Q: What does r2SCAN give for boron trapped by the carbon vacancy in tungsten monocarbide (P-6m2) (B next to 6 W and 2 C, including the vacancy's formation, B taken from B2H6 with release of H2, removed C referred to the pure element) (remark: not checked against measurements)?
A: The solution energy (without zero-point energy) is 0.92 eV and the solution energy (with zero-point energy) is 0.61 eV.

Q: What does optB86b-vdW on r2SCAN geometries give for Be in an interstitial position in tantalum(IV) carbide (Fm-3m) (remark: not checked against measurements)?
A: The solution energy (against bulk Be) is 3.48 eV.

Q: What does PBEsol on r2SCAN geometries give for Sb substituting for Al in ScAl (Pm-3m) (remark: not checked against measurements)?
A: The solution energy (against bulk Sb and bulk Al) is 0.13 eV.

Task: estimate the PBEsol on rescaled r2SCAN geometries result for Cl trapped at a vacancy of N in WN (Pm-3m) (Cl next to 4 W and 8 N, including the vacancy's formation, Cl taken from Cl2 gas, removed N referred to the pure element) (remark: not checked against measurements).
Answer: solution energy (without zero-point energy) 2.94 eV and solution energy (with zero-point energy from r2SCAN) 2.99 eV

Task: estimate the r2SCAN result for Bi substituting for P in molybdenum monophosphide (P-6m2) (remark: not checked against measurements).
Answer: solution energy (against bulk Bi and bulk P) 4.70 eV

Task: estimate the r2SCAN result for Bi substituting for Ti in titanium disilicide (Cmcm) (remark: not checked against measurements).
Answer: solution energy (against bulk Bi and bulk Ti) 7.61 eV

Q: What does PBEsol on rescaled r2SCAN geometries give for Br at a vacancy trap site in elemental tantalum (Im-3m) (Br next to 11 Ta, including the vacancy's formation, Br taken from Br2 gas) (remark: not checked against measurements)?
A: The solution energy (without zero-point energy) is 1.86 eV and the solution energy (with zero-point energy from r2SCAN) is 1.86 eV.

Task: estimate the RPBE on rescaled r2SCAN geometries result for fluorine trapped by the tantalum vacancy in Ta4N5 (I4/m) (F next to 2 Ta and 3 N, including the vacancy's formation, F taken from F2 gas, removed Ta referred to the pure element) (remark: not checked against measurements).
Answer: solution energy (without zero-point energy) 1.55 eV and solution energy (with zero-point energy from r2SCAN) 1.59 eV

Task: estimate the r2SCAN result for Na substituting for Ru in ruthenium monosilicide (Pm-3m) (remark: not checked against measurements).
Answer: solution energy (against bulk Na and bulk Ru) 4.23 eV

Q: What does r2SCAN give for Ti on Ni's site in Ni3Si (Pm-3m) (rich limits set by the pure elements or spontaneous vacancies, ignoring other compounds) (remark: not checked against measurements)?
A: The solution energy (Ni-rich, Ti from bulk Ti) is -0.10 eV and the solution energy (Si-rich, Ti from bulk Ti) is -0.68 eV.

Q: What does RPBE on r2SCAN geometries give for Re substituting for Ir in iridium(IV) oxide (P42/mnm) (remark: not checked against measurements)?
A: The solution energy (against bulk Re and bulk Ir) is -1.75 eV.

Q: What does RPBE on rescaled r2SCAN geometries give for sulfur trapped by the molybdenum vacancy in trimolybdenum silicide (Pm-3n) (S next to 6 Mo and 3 Si, including the vacancy's formation, S taken from H2S with release of H2, removed Mo referred to the pure element) (remark: not checked against measurements)?
A: The solution energy (without zero-point energy) is 2.39 eV and the solution energy (with zero-point energy from r2SCAN) is 2.30 eV.

Task: estimate the r2SCAN result for Ir on Co's site in CoSi2 (Fm-3m) (rich limits set by the pure elements or spontaneous vacancies, ignoring other compounds) (remark: not checked against measurements).
Answer: solution energy (Co-rich, Ir from bulk Ir) -0.16 eV and solution energy (Si-rich, Ir from bulk Ir) -1.39 eV

Task: estimate the PBEsol on r2SCAN geometries result for an P atom dissolved interstitially in amorphous W2C (relaxed from the largest voids, mean over sites) (remark: not checked against measurements; a learned potential made the glass; an estimate, as the glass settled further at some sites; the glass settled further at some sites).
Answer: solution energy (against bulk P) -0.21 eV

Q: What does r2SCAN+rVV10 on rescaled r2SCAN geometries give for P in an interstitial position in dititanium nitride (P42/mnm) (most stable site, P takes a site of N and pushes that atom out, P next to 6 Ti, host N displaced off the lattice sites, P taken from PH3 with release of H2) (remark: not checked against measurements; the lowest interstitial has a host atom off its site, which may take a high barrier to reach; in the undisturbed crystal it would dissolve less, bind to vacancies more strongly and perhaps move faster)?
A: The solution energy (without zero-point energy) is 0.46 eV and the solution energy (with zero-point energy from r2SCAN) is 0.30 eV.

Q: What does RPBE on r2SCAN geometries give for Mo substituting for Si in iridium monosilicide (Pnma) (rich limits set by the pure elements or spontaneous vacancies, ignoring other compounds) (remark: not checked against measurements)?
A: The solution energy (Ir-rich, Mo from bulk Mo) is 0.99 eV and the solution energy (Si-rich, Mo from bulk Mo) is 2.31 eV.

Task: estimate the r2SCAN+rVV10 on rescaled r2SCAN geometries result for sulfur trapped by the tantalum vacancy in tantalum(III) nitride (P-6m2) (S next to 2 N, including the vacancy's formation, S taken from S2 gas, removed Ta referred to the pure element) (remark: not checked against measurements).
Answer: solution energy (without zero-point energy) 5.74 eV and solution energy (with zero-point energy from r2SCAN) 5.77 eV

Q: What does r2SCAN+rVV10 on rescaled r2SCAN geometries give for S trapped at a vacancy of N in Ta2N (P-31m) (the lowest of the inequivalent N sites, S next to 6 Ta, including the vacancy's formation, S taken from S2 gas, removed N referred to the pure element) (remark: not checked against measurements)?
A: The solution energy (without zero-point energy) is 2.81 eV and the solution energy (with zero-point energy from r2SCAN) is 2.88 eV.

Task: estimate the r2SCAN+rVV10 on rescaled r2SCAN geometries result for He trapped at a vacancy of Rh in RhSi (Pnma) (He next to 6 Si and 4 Rh, including the vacancy's formation, He taken from He gas, removed Rh referred to the pure element) (remark: not checked against measurements).
Answer: solution energy (without zero-point energy) 4.55 eV and solution energy (with zero-point energy from r2SCAN) 4.65 eV

Task: estimate the r2SCAN result for an extra Ge atom in amorphous In2O3 (charge +4, Fermi level at mid-gap, mean over cells' lowest sites) (remark: not checked against measurements; a learned potential made the glass).
Answer: solution energy (against bulk Ge) -4.37 eV and solution energy (against a free Ge atom) -8.25 eV

Q: What does RPBE on r2SCAN geometries give for In substituting for Mo in Mo3Al (Pm-3n) (rich limits set by the pure elements or spontaneous vacancies, ignoring other compounds) (remark: not checked against measurements)?
A: The solution energy (Mo-rich, In from bulk In) is 2.43 eV and the solution energy (Al-rich, In from bulk In) is 2.12 eV.

Q: What does r2SCAN give for Zn substituting for Ti in titanium monosilicide (Pnma) (rich limits set by the pure elements or spontaneous vacancies, ignoring other compounds) (remark: not checked against measurements)?
A: The solution energy (Ti-rich, Zn from bulk Zn) is 3.36 eV and the solution energy (Si-rich, Zn from bulk Zn) is 1.75 eV.

Task: estimate the r2SCAN result for interstitial Cr in MoSi2 (I4/mmm) (remark: not checked against measurements; may not be converged with the cell's size).
Answer: solution energy (against bulk Cr) 6.08 eV

Q: What does PBEsol on r2SCAN geometries give for Ta substituting for Ti in RuTi (Pm-3m) (remark: not checked against measurements)?
A: The solution energy (against bulk Ta and bulk Ti) is 0.64 eV.